r²SCAN predicts that the (013) MnHfAs surface in Pnma, orthorhombic has a surface energy of 1.64 J/m2.
r2SCAN+rVV10 gives the (10-11) Ga3RuZr2 surface in P63/mmc, hexagonal a surface energy of 2.01 J/m2.
r2SCAN+rVV10 predicts that the (-111) BiSb7F40 surface in P-1, triclinic has a surface energy of 0.14 J/m2.
r²SCAN gives the (103) ordered RhIn0.5Ga0.5 surface in P4/mmm, tetragonal a surface energy of 1.42 J/m2.